DFT results

* Zr(CH3NCH2)(N(CH3)2)2Cp adsorbed on Al-terminated D023-ZrAl3(110): rev-vdW-DF2 shortest bond from adsorbate Zr to surface Al 3.08 Å, shortest bond from adsorbate C to surface Al 2.08 Å, shortest bond from adsorbate N to surface Al 2.00 Å, longest Zr-C bond length within the adsorbate 2.88 Å, longest Zr-N bond length within the adsorbate 2.41 Å, longest C-N bond length within the adsorbate 1.49 Å